Calculated properties

At the optB88-vdW//rev-vdW-DF2 level, BH adsorbed on the Rh(111) surface (remark: the same calculation in rev-vdW-DF2 missed its lab check) shows a ΔE_form (ref. BH3(g) and H2(g)) of -1.84 eV.

At the optB88-vdW//rev-vdW-DF2 level, CH3NHCH2 adsorbed on the Mo(110) surface (remark: the same calculation in rev-vdW-DF2 missed its lab check) shows an E_f [CH4(g)/NH3(g)/H2(g) reference] of 0.65 eV.

According to RPBE//rev-vdW-DF2, the amidinate species AlH(Me-amd) adsorbed on a (0001)-oriented cobalt surface (Me-amd: N,N'-dimethylacetamidinate) (remark: the same calculation in rev-vdW-DF2 missed its lab check) has an E_form using solid Al and CH4, NH3 and H2 gases as references of 3.39 eV.

According to r2SCAN, an interstitial N2 in amorphous InGaZnO_x (In:Ga:Zn = 5:1:6) (site beside a cavity, molecular N2 when q = 0, metal-bonded through only one N, N–Zn bond length 2.43 Å, n-type limit with EF at the CBM, vs. N2 gas) (remark: a learned potential made the glass; not checked against measurements; without dispersion; one site in one model) has a charged-state formation energy (q = 0) of 0.51 eV.

According to r²SCAN+rVV10//rev-vdW-DF2, CH3C(CH2)NCCH3(ads) on Al-terminated CuAl2(001), θ phase (remark: the same calculation in rev-vdW-DF2 missed its lab check) has an E_f [CH4(g)/NH3(g)/H2(g) reference] of 4.56 eV.

At the HSE06 level, an O vacancy holding one H in amorphous Ga-Zn oxide (Ga:Zn = 2:1) (site average, EF at the conduction-band edge, referenced to ½O2 and ½H2) (remark: a learned potential made the glass; not checked against measurements; some of its traps are shallow in r2SCAN, and may ionise in a larger cell) shows a charged-state formation energy (q = -1) of 4.35 eV.

According to optB88-vdW//rev-vdW-DF2, Ti(HN(CH3)2)(NH2)Cp adsorbed on N/Ti-terminated TiN(100) (remark: the same calculation in rev-vdW-DF2 missed its lab check) has an E_form using solid Ti and CH4, NH3 and H2 gases as references of 4.13 eV.

At the r²SCAN+rVV10//rev-vdW-DF2 level, SiCl2I bound to the Si-terminated (210) face of TiSi (unit cell with b < c < a) (remark: the same calculation in rev-vdW-DF2 missed its lab check; some starts fell apart, so it may be short-lived) shows an E_form using HCl, SiH4, HI and H2 gases as references of -4.14 eV.

At the RPBE//rev-vdW-DF2 level, Ir(CH3C(O)CHC(CH2)O)(CO)2 adsorbed on Al/Ir-terminated IrAl(110) (remark: the same calculation in rev-vdW-DF2 missed its lab check) shows an E_form using solid Ir and CH4, H2O and H2 gases as references of 10.10 eV.

According to DD-PBE0, one F atom replacing one O atom in amorphous In-Zn oxide (In:Zn atomic ratio 1:2) (site: O, original neighbors: Zn 1.92 Å, Zn 1.99 Å, Zn 2.06 Å, In 2.28 Å, Fermi level: CBM, reference states: ½F2 and ½O2) (remark: a learned potential made the glass; not checked against measurements; one site in one model; includes a lasting rearrangement of the glass) has a charged-state formation energy (q = +1) of -1.09 eV.

At the rev-vdW-DF2 level, Ru(CH2CHCHCH2) adsorbed on the Ru(10-15) surface (remark: this method missed its lab check) shows a formation energy relative to Ru(s), CH4(g) and H2(g) of 2.17 eV.

At the HSE06 (relaxed in HSE06) level, interstitial O in amorphous In-Ga-Zn-O with an In:Ga:Zn atomic ratio of 3:1:1 (at a site where it rests at charge 0 as a peroxide ion, with O bonded to Zn at 2.01 Å, Zn at 2.01 Å, Zn at 2.09 Å, and O bonded to Zn at 1.95 Å, In at 2.42 Å, Zn at 2.46 Å, Fermi level at the conduction band minimum, against ½O2) (remark: a learned potential made the glass; not checked against measurements, and a related check on crystals missed; one site in one model) shows a charged-state formation energy (q = 0) of 1.04 eV, a charged-state formation energy (q = -1) of 0.64 eV and a charged-state formation energy (q = -2) of -0.57 eV.

According to RPBE//rev-vdW-DF2, CoH(PF3)3(ads) on CoSi2(111) with Si termination (remark: the same calculation in rev-vdW-DF2 missed its lab check) has an E_form using solid Co and HF, PH3 and H2 gases as references of -4.16 eV.

At the HSE06 level, oxygen vacancy near the a-HfO2/a-InGaZnO4 interface (site with 1 Hf, 1 In and 1 Zn neighbors in amorphous InGaZnO4, 0.7 Å away from interface 1, electron chemical potential at the a-InGaZnO4 VBM, with respect to O2 molecules) (remark: one site in one model; a nearby site is lower; a lower state of another sort isn't counted; not checked against measurements) shows a ΔHf (q = +1) of 1.79 eV.

At the r2SCAN level, one N atom replacing one O atom in amorphous In-Ga oxide (In:Ga atomic ratio 1:5) (relative to half a molecule each of N2 and O2, electron chemical potential at the CBM, O site originally bonded to Ga at 1.80, 1.85 and 1.95 Å) (remark: a learned potential made the glass; not checked against measurements, and a related check on crystals missed; one site in one model) shows a charged-state formation energy (q = +1) of 6.56 eV and a charged-state formation energy (q = -1) of 4.18 eV.

At the rev-vdW-DF2 level, AlH2 adsorbed on Al-terminated RuAl(100) (remark: this method missed its lab check) shows a formation energy with respect to solid Al and gas-phase H2 of -0.48 eV.

According to RPBE//rev-vdW-DF2, adsorbed cyclo[CH(SiH2)CHCHCHCH] on the Ru/Si-terminated CsCl-type RuSi(110) surface (remark: the same calculation in rev-vdW-DF2 missed its lab check) has an E_f [SiH4(g)/CH4(g)/H2(g) reference] of 5.99 eV.

According to r²SCAN+rVV10//rev-vdW-DF2, SiHI on the Si/Ti-terminated C54 TiSi2(131) surface (a < b < c setting) (remark: the same calculation in rev-vdW-DF2 missed its lab check) has an E_f [SiH4(g)/HI(g)/H2(g) reference] of -2.74 eV.

According to r²SCAN+rVV10//rev-vdW-DF2, OOH adsorbed on Ir(111) (remark: the same calculation in rev-vdW-DF2 missed its lab check; some starts fell apart, so it may be short-lived) has a ΔE_form (ref. H2O(g) and H2(g)) of 3.35 eV.

According to RPBE//rev-vdW-DF2, SiHF2 on Si-terminated tetragonal MoSi2(112) (remark: the same calculation in rev-vdW-DF2 missed its lab check; some starts fell apart, so it may be short-lived) has an E_f [HF(g)/SiH4(g)/H2(g) reference] of -2.68 eV.

According to r2SCAN, N on O's site in amorphous InGaZnO4 (at an O site originally bonded to Ga at 1.88 Å, Zn at 2.06 Å, Ga at 2.15 Å, In at 2.18 Å, Fermi level at the conduction band minimum, against ½N2 and ½O2) (remark: a learned potential made the glass; not checked against measurements, and a related check on crystals missed; a single hole may be bound too weakly; one site in one model; may include the glass's own relaxation) has a charged-state formation energy (q = 0) of 4.46 eV.

According to RPBE//rev-vdW-DF2, a single H atom bound to the Co/Si-terminated CoSi(100) slab already carrying 12.8 extra Si adatoms per nm² (1.17 nm² surface supercell) (remark: the same calculation in rev-vdW-DF2 missed its lab check on clean surfaces; the surface itself rearranges) has a formation energy E_f with respect to gaseous H2 of -0.11 eV and a shift in adsorption energy vs. the clean surface (positive if weaker) of 0.01 eV.

At the HSE06 level, an N vacancy near the interface of SiO2 on Si3N4 (0.7 Å into the amorphous Si3N4 from interface 1, at a site bonded to 3 Si, Fermi level at the VBM of amorphous Si3N4, against N2 molecules) (remark: one site in one model; not checked against measurements) shows a ΔHf (q = 0) of 4.65 eV and a ΔHf (q = -1) of 7.43 eV.

At the DD-PBE0 level, the F_O defect in a-In-Ga-Zn-O with a cation ratio of In:Ga:Zn = 4:1:1 (at an O site with original bond lengths of 1.85 and 1.87 Å (Ga–O) and 2.13 Å (In–O), EF at the CBM, relative to ½F2 and ½O2) (remark: a learned potential made the glass; not checked against measurements; one site in one model) shows a charged-state formation energy (q = +1) of -0.50 eV.